DFT results

Sr2N2Cl in C2/c, monoclinic, (010) surface, 6.1 Å thick / r²SCAN+SOC (remark: doubtful: it includes the strain energy of another functional's geometry) / surface energy 0.7 J/m²
W2IrPt in P4/mmm, (110) surface, 9.6 Å film / PET-OMat-S (machine-learned potential) / surface energy 3.0 J/m²
InSb3Se6 in P2_1/m, monoclinic, (010) surface, 4.1 Å thick / DFT (LDA) (remark: doubtful: it includes the strain energy of another functional's geometry) / surface energy 0.3 J/m²
Au13Cu2 in P-1, (100) surface, 9.9 Å film / hybrid DFT (HSE06) (remark: doubtful: it includes the strain energy of another functional's geometry) / surface energy 1.0 J/m²
CrMo2W in P4/mmm, tetragonal, (110) surface, 8.7 Å thick / SevenNet-0 (machine-learned potential) / surface energy 2.8 J/m²
ZrMgN2 in Pnma, orthorhombic, (100) surface, 9.6 Å thick / DFT-PBEsol / surface energy 1.5 J/m²
AuPt2Sr6 in P-31m, trigonal, (11-20) surface, 11.1 Å thick / HISS (remark: doubtful: it includes the strain energy of another functional's geometry) / surface energy 0.6 J/m²
Ag4Pd5Pt in P4/mmm, tetragonal, (110) surface, 3.9 Å thick / EAM (force field) / surface energy 1.5 J/m²
CoPt4Ni4 in I4/mmm, (100) surface, 7.9 Å film / HISS (remark: doubtful: it includes the strain energy of another functional's geometry) / surface energy 1.7 J/m²
Ca3AgIn2 in P4/mmm, (110) surface, 13.1 Å film / vdW-DF3-opt2 (remark: doubtful: it includes the strain energy of another functional's geometry) / surface energy 0.7 J/m²
Zn2NiRh in Fm-3m, cubic, (110) surface, 4.1 Å thick / BLYP (remark: doubtful: it includes the strain energy of another functional's geometry) / surface energy 1.3 J/m²
WHfN in P3m1, trigonal, (11-20) surface, 7.8 Å thick / r²SCAN+D3(BJ) / surface energy 2.9 J/m²
GaCuZr4 in P4/mcc, tetragonal, (101) surface, 8.1 Å thick / MACE-MPA-0 (machine-learned potential) / surface energy 1.6 J/m²
MoTi2Mg in P4/mmm, tetragonal, (110) surface, 9.1 Å thick / PET-OMAD-S (machine-learned potential) / surface energy 1.7 J/m²
MgB4 in Pnma, orthorhombic, (001) surface, 3.7 Å thick / optB86b-vdW (remark: doubtful: it includes the strain energy of another functional's geometry) / surface energy 2.4 J/m²
alpha-ReCsO4, (001) surface, 11.0 Å thick / SevenNet-0 (machine-learned potential) / surface energy 0.1 J/m²
LaFeSi3 in I4mm, (100) surface, 8.3 Å film / DFT (r2SCAN) (remark: doubtful: the cells may be in different spin or electronic states, so their differences needn't come from the stated change) / surface energy 1.4 J/m²
ScInN2 in Pmma, (100) surface, 11.3 Å film / MACE-MPA-0 (machine-learned potential) / surface energy 1.6 J/m²
In2Ga2AsSb3 in P3m1, (11-20) surface, 6.6 Å film / MACE-MPA-0 (machine-learned potential) / surface energy 0.3 J/m²
Al3GaInSb5 in Cm, monoclinic, (010) surface, 8.8 Å thick / hybrid DFT (HSE06) / surface energy 0.5 J/m²
BiNi2LaSb in P4/nmm, tetragonal, (100) surface, 4.5 Å thick / MACE-MPA-0 (machine-learned potential) / surface energy 0.7 J/m²
Y3AsS2 in Immm, orthorhombic, (100) surface, 7.9 Å thick / SevenNet-l3i5 (machine-learned potential) / surface energy 1.0 J/m²
GaAl2P3 in Cmc21, (010) surface, 10.0 Å film / HISS+SOC (remark: doubtful: it includes the strain energy of another functional's geometry) / surface energy 0.9 J/m²
Ga2NiRhLa in P4/nmm, tetragonal, (100) surface, 8.5 Å thick / DFT (r2SCAN) / surface energy 1.4 J/m²
TlNbOF4 in C2, (100) surface, 9.3 Å film / SevenNet-0 (machine-learned potential) / surface energy 0.1 J/m²
Al5GaNi6 in Cmmm, orthorhombic, (010) surface, 18.3 Å thick / DFT-PBEsol / surface energy 1.8 J/m²
ThCd2 in P6/mmm, (10-11) surface, 10.6 Å film / mBEEF (remark: doubtful: it includes the strain energy of another functional's geometry) / surface energy 0.9 J/m²
Au2InSb in R-3m, rhombohedral, (11-20) surface, 10.4 Å thick / hybrid DFT (HSE06) (remark: doubtful: it includes the strain energy of another functional's geometry) / surface energy 0.6 J/m²
Cu2Ag in I4/mmm, tetragonal, (110) surface, 9.6 Å thick / MACE-MPA-0 (machine-learned potential) / surface energy 1.0 J/m²
FeZr2Si2 in C2/m, monoclinic, (010) surface, 5.8 Å thick / DFT (r2SCAN) (remark: doubtful: the cells may be in different spin or electronic states, so their differences needn't come from the stated change) / surface energy 2.3 J/m²
Bi2SnZr6 in P-62m, hexagonal, (10-10) surface, 20.0 Å thick / MACE-MPA-0 (machine-learned potential) / surface energy 1.1 J/m²
InAu3Sc4 in R-3m, rhombohedral, (11-20) surface, 4.8 Å thick / hybrid DFT (HSE06) (remark: doubtful: it includes the strain energy of another functional's geometry) / surface energy 1.2 J/m²